With r2SCAN+SOC, we obtain for the neutral N vacancy (V<sub>N</sub>) (site 5 of 6) in HfTi<sub>4</sub>NbN<sub>6</sub> (No. 156) (48-atom simulation cell) a DOS within ~0.4 eV of E<sub>F</sub> of 0.406 states/eV per atom.
With rev-vdW-DF2, we obtain for a Mo dopant on a Ti site (Mo<sub>Ti</sub>) in D022 titanium trialuminide (1 out of 9) a DOS within ~0.4 eV of E<sub>F</sub> of 0.415 states/eV per atom.
Calculations on a Te dopant on a S site (Te<sub>S</sub>) (next to 2 Cu and 2 Ge) in copper germanium sulfide (No. 44) (1 out of 15) with HSE06 hybrid DFT yield a DOS within ~0.4 eV of E<sub>F</sub> of 0.010 states/eV per atom.
With r2SCAN meta-GGA, we obtain for Ti<sub>4</sub>MoCu<sub>3</sub> (No. 123) a DOS within ~0.4 eV of E<sub>F</sub> of 0.863 states/eV per atom, a spin polarization near the Fermi level of 4.76 % and a largest on-site spin moment of 0.765 Bohr magnetons.
With rVV10, we obtain for W3ReS2Se6 (Pm) (remark: doubtful: the cell's symmetry or starting geometry may have kept it from a lower structure) a DOS within ~0.4 eV of E<sub>F</sub> of 0.212 states/eV per atom.
With LAK, we obtain for the neutral Cu vacancy (V<sub>Cu</sub>) in NiCuAl<sub>4</sub> (No. 164) (24-atom simulation cell) a DOS within ~0.4 eV of E<sub>F</sub> of 0.363 states/eV per atom.
With GGA-PBEsol, we obtain for a neutral Ti-on-Zr antisite (next to 1 Ge and 4 Si) in Zr2Ti2GeSi (P4mm) (24-atom cell) a DOS within ~0.4 eV of E<sub>F</sub> of 0.841 states/eV per atom.
With HSE06 hybrid DFT, we obtain for Rh4Zn2SnSi (P4/mmm) a DOS within ~0.4 eV of E<sub>F</sub> of 0.251 states/eV per atom.
Calculations on a neutral Ni antisite on the Ge site (Ni<sub>Ge</sub>) in SrNi<sub>2</sub>Ge (No. 194) (32-atom simulation cell) with r2SCAN+rVV10 yield a DOS within ~0.4 eV of E<sub>F</sub> of 0.604 states/eV per atom.
With optB86b-vdW, we obtain for Ag<sub>2</sub>Cu<sub>3</sub>Al<sub>8</sub> (No. 65) a DOS within ~0.4 eV of E<sub>F</sub> of 0.258 states/eV per atom.
Calculations on HfZr2TiTe8 (P2/m) with r2SCAN+D3(BJ) yield a DOS within ~0.4 eV of E<sub>F</sub> of 0.325 states/eV per atom.
Calculations on Au<sub>5</sub>Ag<sub>6</sub>Cu (No. 71) with GGA-PBEsol yield a DOS within ~0.4 eV of E<sub>F</sub> of 0.269 states/eV per atom.
Calculations on a neutral Al antisite on the La site (Al<sub>La</sub>) in La<sub>2</sub>Ag<sub>3</sub>GaAl<sub>4</sub> (No. 115) (30-atom simulation cell) with HSE06 hybrid DFT yield a DOS within ~0.4 eV of E<sub>F</sub> of 0.358 states/eV per atom.
Calculations on an As dopant on a Sn site (As<sub>Sn</sub>) in Zr<sub>3</sub>Sn (No. 221) (1 out of 8) with DFT-LDA yield a DOS within ~0.4 eV of E<sub>F</sub> of 1.180 states/eV per atom.
With GGA-PBEsol, we obtain for a neutral Ag antisite on the Zn site (Ag<sub>Zn</sub>) (next to 4 Ag and 8 Zn) in Ag<sub>4</sub>Zn<sub>3</sub> (No. 139) (35-atom simulation cell) (remark: doubtful) a DOS within ~0.4 eV of E<sub>F</sub> of 0.273 states/eV per atom.
Calculations on a neutral N interstitial in ZrNb2Fe9 (R-3m) (36-atom cell) with r2SCAN meta-GGA yield a DOS within ~0.4 eV of E<sub>F</sub> of 0.769 states/eV per atom, a spin polarization near the Fermi level of -10.03 %, a net spin magnetic moment per cell of 50.3 Bohr magnetons and a largest on-site spin moment of 2.460 Bohr magnetons.
Calculations on a Ni dopant on an Ir site (Ni<sub>Ir</sub>) (next to 12 Ir) in Ir<sub>7</sub>Ga (No. 225) (14.3% Ni substitution) with r2SCAN+SOC yield a DOS within ~0.4 eV of E<sub>F</sub> of 1.114 states/eV per atom.
Calculations on an Al dopant on a Ru site (Al<sub>Ru</sub>) in ruthenium diboride (No. 59) (1 out of 8) with r2SCAN-L yield a DOS within ~0.4 eV of E<sub>F</sub> of 0.281 states/eV per atom.
With HSE06 hybrid DFT, we obtain for a neutral O interstitial in Hf4FePt (P4/mcc) (24-atom cell) a DOS within ~0.4 eV of E<sub>F</sub> of 0.637 states/eV per atom.
With r2SCAN meta-GGA, we obtain for Hf2Nb4CN5 (P3m1) a DOS within ~0.4 eV of E<sub>F</sub> of 0.299 states/eV per atom.
Calculations on Mg11AuZn2Ga2 (P1) (middle pair) with HSE06 hybrid DFT yield a DOS within ~0.4 eV of E<sub>F</sub> of 0.322 states/eV per atom.
With GGA-PBEsol, we obtain for a neutral Hf antisite on the Ti site (Hf<sub>Ti</sub>) (next to 4 C and 2 N) in HfTi<sub>3</sub>C<sub>2</sub>N<sub>2</sub> (No. 123) (32-atom simulation cell) a DOS within ~0.4 eV of E<sub>F</sub> of 0.296 states/eV per atom.
With r2SCAN meta-GGA, we obtain for Cl substituting for S (next to 3 Nb) in NbPtS4 (P-3m1) (1 in 16) a DOS within ~0.4 eV of E<sub>F</sub> of 0.306 states/eV per atom.
Calculations on the neutral Ni vacancy (V<sub>Ni</sub>) (site 2 of 2) in Pd<sub>2</sub>Ni<sub>2</sub>AgIn<sub>5</sub> (No. 156) (30-atom simulation cell) with HISS yield a DOS within ~0.4 eV of E<sub>F</sub> of 0.312 states/eV per atom.
Calculations on a Ga dopant on a B site (Ga<sub>B</sub>) in Hf<sub>2</sub>Ru<sub>6</sub>B (No. 225) (1 out of 4) with HSE06 hybrid DFT yield a DOS within ~0.4 eV of E<sub>F</sub> of 0.654 states/eV per atom.
Calculations on a neutral Nb antisite on the Co site (Nb<sub>Co</sub>) (site 1 of 2) in TiNbCo<sub>6</sub> (No. 187) (24-atom simulation cell) with r2SCAN meta-GGA (remark: doubtful: the average over energy may be far from the value at the Fermi level itself, and can even change the other way) yield a DOS within ~0.4 eV of E<sub>F</sub> of 0.929 states/eV per atom.
With TM, we obtain for the neutral C vacancy (V<sub>C</sub>) (next to 6 Hf) in Hf<sub>3</sub>TiC<sub>2</sub>N<sub>2</sub> (No. 123) (32-atom simulation cell) a DOS within ~0.4 eV of E<sub>F</sub> of 0.327 states/eV per atom.
Calculations on an As dopant on a S site (As<sub>S</sub>) (site 2 of 5) in Nb<sub>2</sub>W<sub>2</sub>S<sub>5</sub>Se<sub>3</sub> (No. 6) (1 out of 10) with HSE12s yield a DOS within ~0.4 eV of E<sub>F</sub> of 0.375 states/eV per atom.
Calculations on a Pb dopant on a Ga site (Pb<sub>Ga</sub>) (site 1 of 3) in Sr<sub>2</sub>Ir<sub>3</sub>AuGa<sub>4</sub> (No. 21) (1 out of 12) with r2SCAN meta-GGA yield a DOS within ~0.4 eV of E<sub>F</sub> of 0.453 states/eV per atom.
Calculations on a Cl dopant on a Se site (Cl<sub>Se</sub>) (next to 1 Mo and 2 V) in MoVSe<sub>4</sub> (No. 51) (6.25% Cl substitution) with rVV10 yield a DOS within ~0.4 eV of E<sub>F</sub> of 0.518 states/eV per atom, a spin polarization near the Fermi level of -3.42 % and a largest on-site spin moment of 0.474 Bohr magnetons.
With HSE06 hybrid DFT, we obtain for a Sn dopant on a Bi site (Sn<sub>Bi</sub>) (site 1 of 2) in Ni<sub>2</sub>InBi (No. 187) (1 out of 9) a DOS within ~0.4 eV of E<sub>F</sub> of 0.400 states/eV per atom.
Calculations on ordered MnAl<sub>1.5</sub>Ga<sub>1.5</sub> (No. 21) with optB86b-vdW yield a DOS within ~0.4 eV of E<sub>F</sub> of 0.428 states/eV per atom, a spin polarization near the Fermi level of 32.43 % and a largest on-site spin moment of 2.120 Bohr magnetons.